First-principles data

formula, system, method, remark, base-10 logarithm of the limiting high-pressure rate constant k∞ in cm³ molecule⁻¹ s⁻¹ at 100 °C, base-10 logarithm of the limiting high-pressure rate constant k∞ in cm³ molecule⁻¹ s⁻¹ at 200 °C, base-10 logarithm of the limiting high-pressure rate constant k∞ in cm³ molecule⁻¹ s⁻¹ at 300 °C, base-10 logarithm of the limiting high-pressure rate constant k∞ in cm³ molecule⁻¹ s⁻¹ at 400 °C
the gas-phase reaction Mo(N(CH3)2)4 + Si(NH2)4 → Mo(NHSi(NH2)3)(N(CH3)2)3 + HN(CH3)2, second reactant: a molecular model of an amino group; surface modeled: silicon nitride, transition-state theory with Eckart tunneling on r2SCAN-D4//ωB97X-D3(BJ), "not checked against measurements; another of the model's groups binds in the highest saddle, which may lie too low", -20.9, -20.0, -19.3, -18.7
gas-phase protolysis Mo((CH3)3CN)2(N(CH3)2)2 + CH3CH(CH3)OH → Mo(CH3CH(CH3)O)((CH3)3CN)2(N(CH3)2) + HN(CH3)2, -, transition-state theory with Eckart tunneling on ωB97M-V//ωB97X-D3(BJ), this method missed its lab check on rates, -18.2, -18.0, -17.9, -17.8
the gas-phase protolysis VOCl3 + HI → VOCl2I + HCl, -, transition-state theory with Eckart tunneling on r2SCAN-D4//ωB97X-D3(BJ), the same calculation in ωB97M-V missed its lab check on rates, -20.9, -19.2, -18.1, -17.2
gas-phase reaction Zr(N(CH₃)₂)4 + CH₃ → Zr(CH₃NCH₂)(N(CH₃)₂)3 + CH₄, -, transition-state theory with Eckart tunneling on r2SCAN-D4//ωB97X-D3(BJ), not checked against measurements, -14.5, -14.1, -13.9, -13.6
gas-phase addition WO2Cl2 + SiH3N(CH3)2 → WO(N(CH3)2)(SiH3O)Cl2, -, transition-state theory with Eckart tunneling on r2SCAN-D4//ωB97X-D3(BJ), "not checked against measurements; overstated, as the saddle lies below the reactants; may be far slower at low pressure", -14.8, -15.1, -15.4, -15.5
the gas-phase abstraction Pt(CH3)3Cp + NH2 → Pt(CH2)(CH3)2Cp + NH3, -, transition-state theory with Eckart tunneling on ωB97M-V//ωB97X-D3(BJ), not checked against measurements, -16.4, -15.9, -15.5, -15.1
the gas-phase protolysis GeH3I + HI → GeH2I2 + H2, -, transition-state theory with Eckart tunneling on r2SCAN-D4//ωB97X-D3(BJ), the same calculation in ωB97M-V missed its lab check on rates, -31.0, -27.1, -24.6, -22.8
the gas-phase abstraction ZrF4 + SiCl3 → ZrF3 + SiCl3F, -, transition-state theory with Eckart tunneling on ωB97M-V//ωB97X-D3(BJ), not checked against measurements, -17.1, -16.6, -16.2, -15.9
"Rh(CH₂CHCH₂)(CO)₂ + PH₃ → RhH(CH₂CHCH₂)(PH₂)(CO)₂ (gas phase, oxidative addition)", -, transition-state theory with Eckart tunneling on r2SCAN-D4//ωB97X-D3(BJ), "the same calculation in ωB97M-V missed its lab check on rates; part of the path wasn't followed, so the barrier may be higher; may be far slower at low pressure", -18.4, -17.4, -16.7, -16.2
abstraction reaction CoCl₂ + SiCl₃ → CoCl + SiCl₄ in the gas phase, -, transition-state theory with Eckart tunneling on PW6B95-D3(BJ)//ωB97X-D3(BJ), "not checked against measurements; in ωB97M-V at 300 °C it's limited by collisions, so only an upper bound; overstated, as the saddle lies below the reactants", -9.6, -9.5, -9.5, -9.4
the gas-phase oxidative addition Ir(Me-amd)(CO) + H2 → IrH2(Me-amd)(CO), "Me-amd: N,N'-dimethylacetamidinate", transition-state theory with Eckart tunneling on CCSD(T)//ωB97X-D3(BJ), "the same calculation in ωB97M-V missed its lab check on rates; in ωB97M-V at 300 °C it's limited by collisions, so only an upper bound; a lower saddle may exist; overstated, as the saddle lies below the reactants; may be far slower at low pressure; its basis overbinds saddles with such heavy atoms, so the barrier is probably too low", -8.8, -8.8, -8.7, -8.7
gas-phase conversion of Nb(NH₂)Cl₄ to Nb(NH₂)₂Cl₃ via protonolysis by NH₃ with release of HCl, -, transition-state theory with Eckart tunneling on r2SCAN-D4//ωB97X-D3(BJ), the same calculation in ωB97M-V missed its lab check on rates; a lower saddle may exist, -20.4, -18.9, -17.8, -17.1